DFT results

monoclinic InGaZnO4 [P2/m, #10], gallium-site gold, cation-ordered cell, M = 1 μB at charge +1, M = 0 μB at charge 0 by r²SCAN + one-dimensional multiphonon theory with HSE06 coupling (remark: other routes probably dominate; such values missed their lab check badly, and real capture can be far faster) -> σn (direct multiphonon, 300 K, q = +1) 2e-19 cm², hole capture cross section by direct multiphonon emission at 300 K for the defect in charge state 0 2.5e-20 cm²
Q³ α-cristobalite SiO2(101) surface (4.9 SiOH nm⁻²), band of the scissor of SiH2 bonded to two O (one mode per cell) at the reacting site after the step O-SiH2I* + H2O → O-SiH2(OH)* + HI (earlier: SiH2I2 binds at O-H and loses I as HI), slab model with a cell area of 1.6 nm² by GGA-PBEsol (remark: not checked against measurements; the product may have lower forms) -> IR intensity per cell from the dynamic dipole normal to the surface 100 km/mol